Calculated properties

compound	symmetry	case	theory	remark	result
YScPt4Zn6	Immm	-	HSE	-	average DOS within approximately ±0.4 eV of the Fermi level 0.409 states/eV per atom
Ca2PdAuP2	Amm2	-	r²SCAN+SOC	doubtful	average DOS within approximately ±0.4 eV of the Fermi level 0.247 states/eV per atom
intermetallic CaCdRuZn3	R3m	-	WC	-	average DOS within approximately ±0.4 eV of the Fermi level 0.385 states/eV per atom
tetragonal Ca<sub>8</sub>SnGeP<sub>2</sub>	I4/mmm, tetragonal	at a pressure of 1 GPa	r²SCAN	-	average DOS within approximately ±0.4 eV of the Fermi level 0.356 states/eV per atom
rhombohedral Sr<sub>3</sub>Cu<sub>2</sub>AgAs<sub>3</sub>	R32, rhombohedral	-	DFT-LDA	-	average DOS within approximately ±0.4 eV of the Fermi level 0.227 states/eV per atom
hexagonal Nb<sub>2</sub>Cu<sub>3</sub>Ag	P-6m2, hexagonal	-	HSE	-	average DOS within approximately ±0.4 eV of the Fermi level 0.309 states/eV per atom; highest Γ-point phonon frequency of the simulation cell 262.7 cm^-1; formation energy referenced to the P6/mmm phases of NbCu<sub>2</sub> and NbAg<sub>2</sub> 32.44 meV/atom
CdI2-type TiTe<sub>2</sub>	-	-	r²SCAN+D3(BJ)	-	average DOS within approximately ±0.4 eV of the Fermi level 0.465 states/eV per atom
monoclinic SnSi<sub>4</sub>C	Cm, monoclinic	-	GGA-PBEsol	-	average DOS within approximately ±0.4 eV of the Fermi level 0.223 states/eV per atom; highest Γ-point phonon frequency of the simulation cell 702.9 cm^-1
tetragonal MnZnGe	I4/mmm, tetragonal	-	HSE	-	average DOS within approximately ±0.4 eV of the Fermi level 0.207 states/eV per atom; near-E<sub>F</sub> spin polarization 22.31 %; maximum atom-resolved spin moment 4.107 μ_B
orthorhombic B<sub>5</sub>N<sub>3</sub>AsP	Amm2, orthorhombic	-	GFN1-xTB (tight binding)	-	average DOS within approximately ±0.4 eV of the Fermi level 0.134 states/eV per atom; highest Γ-point phonon frequency of the simulation cell 1382 cm^-1
orthorhombic Ca<sub>2</sub>Co<sub>4</sub>Si<sub>2</sub>GeSb	Amm2, orthorhombic	-	DFT-LDA	-	average DOS within approximately ±0.4 eV of the Fermi level 0.628 states/eV per atom
CsTaF3	Pm-3m	on the lattice of CsVF3	r²SCAN	doubtful: a missing or small moment may come from starting with too little spin, or none	average DOS within approximately ±0.4 eV of the Fermi level 0.824 states/eV per atom
TaGa2Al3	P-4m2	-	r²SCAN	-	average DOS within approximately ±0.4 eV of the Fermi level 0.397 states/eV per atom
tetragonal MoWO<sub>4</sub>	P-42<sub>1</sub>m, tetragonal	-	GGA-PBEsol	-	average DOS within approximately ±0.4 eV of the Fermi level 0.271 states/eV per atom; polycrystalline shear modulus in the Voigt-Reuss-Hill approximation 136.5 GPa; aggregate Young's modulus Y (VRH) 352.6 GPa; C<sub>11</sub> 406.6 GPa; C<sub>12</sub> 306.5 GPa; C<sub>13</sub> 167.5 GPa
monoclinic PdTe<sub>5</sub>	P2/m, monoclinic	-	DFT-LDA	-	average DOS within approximately ±0.4 eV of the Fermi level 0.461 states/eV per atom
orthorhombic Hf<sub>3</sub>Sc<sub>5</sub>In	Imm2, orthorhombic	-	r²SCAN+SOC	-	average DOS within approximately ±0.4 eV of the Fermi level 1.311 states/eV per atom
cubic Sc<sub>3</sub>GeC	Pm-3m, cubic	-	TPSS	-	average DOS within approximately ±0.4 eV of the Fermi level 0.450 states/eV per atom
monoclinic Sr<sub>3</sub>Ag<sub>2</sub>PdZn<sub>3</sub>Ga<sub>3</sub>	Cm, monoclinic	-	vdW-DF2	-	average DOS within approximately ±0.4 eV of the Fermi level 0.556 states/eV per atom
WS3	Imma	-	GFN1-xTB (tight binding)	-	average DOS within approximately ±0.4 eV of the Fermi level 0.490 states/eV per atom; highest Γ-point phonon frequency of the simulation cell 466.4 cm^-1
tetragonal AgCuAl<sub>4</sub>	P4/mmm, tetragonal	-	DFT-LDA	-	average DOS within approximately ±0.4 eV of the Fermi level 0.275 states/eV per atom
tetragonal Pd<sub>2</sub>Ni<sub>4</sub>ZnCd<sub>5</sub>	I4/mmm, tetragonal	at a pressure of 3 GPa	HSE12s	-	average DOS within approximately ±0.4 eV of the Fermi level 0.275 states/eV per atom
monoclinic Cu<sub>2</sub>CdSnSeSTe<sub>2</sub>	Cm, monoclinic	-	PBEsol+D3(BJ)	-	average DOS within approximately ±0.4 eV of the Fermi level 0.129 states/eV per atom
In2B4As3Sb3	P3m1	-	GGA-PBEsol	-	average DOS within approximately ±0.4 eV of the Fermi level 0.131 states/eV per atom
orthorhombic BaZn<sub>2</sub>BiP	F222, orthorhombic	-	rev-vdW-DF2	-	average DOS within approximately ±0.4 eV of the Fermi level 0.280 states/eV per atom